First-principles data

gaseous Al(C2H5)2(CH3), N2 bath gas at 100 Pa, reactant at 10 Pa; unimolecular rate theory on CCSD(T)//PBE0-D3(BJ) (remark: the same calculation in ωB97M-V missed its lab check on main-group rates); log10(total rate constant/s⁻¹) for single-step unimolecular thermal decomposition at 100 °C -6.2; log10(total rate constant/s⁻¹) for single-step unimolecular thermal decomposition at 200 °C -2.2; log10(total rate constant/s⁻¹) for single-step unimolecular thermal decomposition at 300 °C 0.4; log10(total rate constant/s⁻¹) for single-step unimolecular thermal decomposition at 400 °C 2.3; thermal decomposition temperature, defined by k = 0.01 s⁻¹ for total one-step unimolecular decomposition 205 °C
gaseous Al(N(CH3)2)2Cp, 10 Pa in 100 Pa of N2; unimolecular rate theory on r2SCAN-D4//PBE0-D3(BJ) (remark: the same calculation in ωB97M-V missed its lab check on main-group rates); log10(total rate constant/s⁻¹) for single-step unimolecular thermal decomposition at 100 °C -9.6; log10(total rate constant/s⁻¹) for single-step unimolecular thermal decomposition at 200 °C -4.7; log10(total rate constant/s⁻¹) for single-step unimolecular thermal decomposition at 300 °C -1.6; log10(total rate constant/s⁻¹) for single-step unimolecular thermal decomposition at 400 °C 0.6; thermal decomposition temperature, defined by k = 0.01 s⁻¹ for total one-step unimolecular decomposition 285 °C
gaseous Ti(N(CH3)2)3Cp, N2 bath gas at 100 Pa, reactant at 10 Pa; unimolecular rate theory on PBE0-D3(BJ) (remark: the same calculation in ωB97M-V missed its lab check on main-group rates); log10(total rate constant/s⁻¹) for single-step unimolecular thermal decomposition at 100 °C -3.5; log10(total rate constant/s⁻¹) for single-step unimolecular thermal decomposition at 200 °C -0.1; log10(total rate constant/s⁻¹) for single-step unimolecular thermal decomposition at 300 °C 2.1; log10(total rate constant/s⁻¹) for single-step unimolecular thermal decomposition at 400 °C 3.7; thermal decomposition temperature, defined by k = 0.01 s⁻¹ for total one-step unimolecular decomposition 140 °C
gaseous AlH2(dmap), 10 Pa in 100 Pa of N2, dmap: 1-dimethylamino-2-propoxide; unimolecular rate theory on PBE0-D3(BJ) (remark: the same calculation in ωB97M-V missed its lab check on main-group rates); log10(total rate constant/s⁻¹) for single-step unimolecular thermal decomposition at 100 °C -17.2; log10(total rate constant/s⁻¹) for single-step unimolecular thermal decomposition at 200 °C -10.8; log10(total rate constant/s⁻¹) for single-step unimolecular thermal decomposition at 300 °C -6.6; log10(total rate constant/s⁻¹) for single-step unimolecular thermal decomposition at 400 °C -3.6; thermal decomposition temperature, defined by k = 0.01 s⁻¹ for total one-step unimolecular decomposition 455 °C
gaseous SiCl3OH, N2 bath gas at 100 Pa, reactant at 10 Pa; unimolecular rate theory on PBE0-D3(BJ) (remark: the same calculation in ωB97M-V missed its lab check on main-group rates); log10(total rate constant/s⁻¹) for single-step unimolecular thermal decomposition at 100 °C -23.4; log10(total rate constant/s⁻¹) for single-step unimolecular thermal decomposition at 200 °C -15.1; log10(total rate constant/s⁻¹) for single-step unimolecular thermal decomposition at 300 °C -10.0; log10(total rate constant/s⁻¹) for single-step unimolecular thermal decomposition at 400 °C -6.6; thermal decomposition temperature, defined by k = 0.01 s⁻¹ for total one-step unimolecular decomposition 610 °C
gaseous Al(C2H5)I2, 10 Pa in 100 Pa of N2; unimolecular rate theory on CCSD(T)//PBE0-D3(BJ) (remark: the same calculation in ωB97M-V missed its lab check on main-group rates); log10(total rate constant/s⁻¹) for single-step unimolecular thermal decomposition at 100 °C -8.9; log10(total rate constant/s⁻¹) for single-step unimolecular thermal decomposition at 200 °C -4.3; log10(total rate constant/s⁻¹) for single-step unimolecular thermal decomposition at 300 °C -1.3; log10(total rate constant/s⁻¹) for single-step unimolecular thermal decomposition at 400 °C 0.8; thermal decomposition temperature, defined by k = 0.01 s⁻¹ for total one-step unimolecular decomposition 275 °C
gaseous Al(acac)(CH3)2, 10 Pa in 100 Pa of N2, acac: acetylacetonate; unimolecular rate theory on ωB97M(2)//PBE0-D3(BJ) (remark: the same calculation in ωB97M-V missed its lab check on main-group rates); log10(total rate constant/s⁻¹) for single-step unimolecular thermal decomposition at 100 °C -20.0; log10(total rate constant/s⁻¹) for single-step unimolecular thermal decomposition at 200 °C -13.1; log10(total rate constant/s⁻¹) for single-step unimolecular thermal decomposition at 300 °C -8.6; log10(total rate constant/s⁻¹) for single-step unimolecular thermal decomposition at 400 °C -5.4; thermal decomposition temperature, defined by k = 0.01 s⁻¹ for total one-step unimolecular decomposition 545 °C
gaseous OCHNCO, N2 bath gas at 100 Pa, reactant at 10 Pa; unimolecular rate theory on CCSD(T)//PBE0-D3(BJ) (remark: the same calculation in ωB97M-V missed its lab check on main-group rates; faster routes may be missing); log10(total rate constant/s⁻¹) for single-step unimolecular thermal decomposition at 100 °C -18.0; log10(total rate constant/s⁻¹) for single-step unimolecular thermal decomposition at 200 °C -11.3; log10(total rate constant/s⁻¹) for single-step unimolecular thermal decomposition at 300 °C -7.0; log10(total rate constant/s⁻¹) for single-step unimolecular thermal decomposition at 400 °C -4.0; thermal decomposition temperature, defined by k = 0.01 s⁻¹ for total one-step unimolecular decomposition 495 °C
gaseous Al(CH3CH(CH2)CH3)I2, N2 bath gas at 100 Pa, reactant at 10 Pa; unimolecular rate theory on CCSD(T)//PBE0-D3(BJ) (remark: the same calculation in ωB97M-V missed its lab check on main-group rates); log10(total rate constant/s⁻¹) for single-step unimolecular thermal decomposition at 100 °C -4.2; log10(total rate constant/s⁻¹) for single-step unimolecular thermal decomposition at 200 °C -0.7; log10(total rate constant/s⁻¹) for single-step unimolecular thermal decomposition at 300 °C 1.6; log10(total rate constant/s⁻¹) for single-step unimolecular thermal decomposition at 400 °C 3.3; thermal decomposition temperature, defined by k = 0.01 s⁻¹ for total one-step unimolecular decomposition 155 °C
gaseous Al(CH3CH(CH2)CH3)2F, N2 bath gas at 100 Pa, reactant at 10 Pa; unimolecular rate theory on ωB97M-V//PBE0-D3(BJ) (remark: this method missed its lab check on main-group rates); log10(total rate constant/s⁻¹) for single-step unimolecular thermal decomposition at 100 °C -4.2; log10(total rate constant/s⁻¹) for single-step unimolecular thermal decomposition at 200 °C -0.6; log10(total rate constant/s⁻¹) for single-step unimolecular thermal decomposition at 300 °C 1.8; log10(total rate constant/s⁻¹) for single-step unimolecular thermal decomposition at 400 °C 3.5; thermal decomposition temperature, defined by k = 0.01 s⁻¹ for total one-step unimolecular decomposition 155 °C
gaseous Al(N(CH3)2)2(Me-amd), 10 Pa in 100 Pa of N2, Me-amd: N,N'-dimethylacetamidinate; unimolecular rate theory on ωB97M-V//PBE0-D3(BJ) (remark: this method missed its lab check on main-group rates); log10(total rate constant/s⁻¹) for single-step unimolecular thermal decomposition at 100 °C -13.5; log10(total rate constant/s⁻¹) for single-step unimolecular thermal decomposition at 200 °C -8.1; log10(total rate constant/s⁻¹) for single-step unimolecular thermal decomposition at 300 °C -4.6; log10(total rate constant/s⁻¹) for single-step unimolecular thermal decomposition at 400 °C -2.1; thermal decomposition temperature, defined by k = 0.01 s⁻¹ for total one-step unimolecular decomposition 405 °C
gaseous Ta((CH3)3CN)(N(CH3)2)3, N2 bath gas at 100 Pa, reactant at 10 Pa; unimolecular rate theory on ωB97M-V//PBE0-D3(BJ) (remark: this method missed its lab check on main-group rates); log10(total rate constant/s⁻¹) for single-step unimolecular thermal decomposition at 100 °C -13.2; log10(total rate constant/s⁻¹) for single-step unimolecular thermal decomposition at 200 °C -7.6; log10(total rate constant/s⁻¹) for single-step unimolecular thermal decomposition at 300 °C -3.8; log10(total rate constant/s⁻¹) for single-step unimolecular thermal decomposition at 400 °C -0.8; thermal decomposition temperature, defined by k = 0.01 s⁻¹ for total one-step unimolecular decomposition 355 °C